First-principles data

Formula & Case & Method & Remark & Bond cleavage energy at 0 K [eV] \\
\hline
SiF3 + SH dissociation channel of the isolated SiF3(SH) molecule & - & CCSD(T)//ωB97X-D3(BJ) & not checked against measurements & 4.15 \\
the gas-phase dissociation SiHFBrI → SiFBrI + H & - & B2GP-PLYP-D3(BJ)//ωB97X-D3(BJ) & not checked against measurements & 3.70 \\
gas-phase dissociation MeOCH2CH2OMe → CH3OCH2CH2OCH2 + H & parent molecule: 1,2-dimethoxyethane & B2GP-PLYP-D3(BJ)//ωB97X-D3(BJ) & not checked against measurements & 4.00 \\
Rh(OAc)2 + OAc dissociation channel of the isolated Rh(OAc)3 molecule & - & PBE0-D3(BJ)//ωB97X-D3(BJ) & not checked against measurements & 2.85 \\
bond breaking in a free ZrO molecule to give neutral Zr and O atoms & - & PBE0-D3(BJ)//ωB97X-D3(BJ) & not checked against measurements; a ground state's spin is unsure; an atom's spin-orbit lowering may be too small & 7.75 \\
gas-phase dissociation Mo(iPrCp)2 → Mo(iPrCp) + iPrCp & - & ωB97M-V//ωB97X-D3(BJ) & not checked against measurements & 5.59 \\
HfH3 + H channel of gas-phase HfH4 dissociation & - & CCSD(T)//ωB97X-D3(BJ) & not checked against measurements & 3.38 \\
gas-phase dissociation ZrCl2(NMe2)2 → ZrCl(NMe2)2 + Cl & - & PBE0-D3(BJ)//ωB97X-D3(BJ) & not checked against measurements & 5.15 \\
the gas-phase dissociation CH2FCH=CH2 → CHFCHCH2 + H & parent molecule: 3-fluoropropene & ωB97M-V//ωB97X-D3(BJ) & not checked against measurements & 3.53 \\
the gas-phase dissociation HfCl2(OtBu) → HfCl2 + OtBu & - & ωB97M-V//ωB97X-D3(BJ) & not checked against measurements & 5.25 \\
InF + NH2 dissociation channel of the isolated InF(NH2) molecule & - & PBE0-D3(BJ)//ωB97X-D3(BJ) & not checked against measurements & 0.83 \\
the gas-phase dissociation GeO → Ge + O & - & PBE0-D3(BJ)//ωB97X-D3(BJ) & not checked against measurements; an atom's spin-orbit lowering may be too small & 6.46 \\
SH + H channel of gas-phase H2S dissociation & - & ωB97M-V//ωB97X-D3(BJ) & not checked against measurements & 3.86 \\
gas-phase dissociation TiCl3(OMe) → TiCl2(OMe) + Cl & - & PBE0-D3(BJ)//ωB97X-D3(BJ) & not checked against measurements & 3.95 \\
the gas-phase dissociation Si(OMe)3(O2CH) → Si(OMe)3 + O2CH & - & B2GP-PLYP-D3(BJ)//ωB97X-D3(BJ) & not checked against measurements & 5.63 \\
the gas-phase dissociation IrCl(OH) → Ir(OH) + Cl & - & B2GP-PLYP-D3(BJ)//ωB97X-D3(BJ) & not checked against measurements & 3.95 \\
gas-phase dissociation nBuOH → nBu + OH & parent molecule: 1-butanol & ωB97M-V//ωB97X-D3(BJ) & not checked against measurements & 3.97 \\
W(CO)(PH3) + CO dissociation channel of the isolated W(CO)2(PH3) molecule & - & PBE0-D3(BJ)//ωB97X-D3(BJ) & not checked against measurements & 2.93 \\
AsH2 + NH2 dissociation channel of the isolated AsH2(NH2) molecule & - & CCSD(T)//ωB97X-D3(BJ) & not checked against measurements & 2.68 \\
MoF3Cl + F channel of gas-phase MoF4Cl dissociation & - & CCSD(T)//ωB97X-D3(BJ) & not checked against measurements; some of this molecule's thresholds have a large triples correction & 3.89 \\
Ge(NH2)2 + NH2 dissociation channel of the isolated Ge(NH2)3 molecule & - & PBE0-D3(BJ)//ωB97X-D3(BJ) & not checked against measurements & 1.50 \\
GaH2(PH3) + H channel of gas-phase GaH3(PH3) dissociation & - & PBE0-D3(BJ)//ωB97X-D3(BJ) & not checked against measurements & 3.27 \\
N2H4(g) dissociating to NH2(g) + NH2(g) & parent molecule: hydrazine & B2GP-PLYP-D3(BJ)//ωB97X-D3(BJ) & not checked against measurements & 2.63 \\
the gas-phase dissociation BF2(NH3) → BF(NH3) + F & - & r2SCAN-D4//ωB97X-D3(BJ) & not checked against measurements; a ligand is only loosely held, with no true bond & 5.98 \\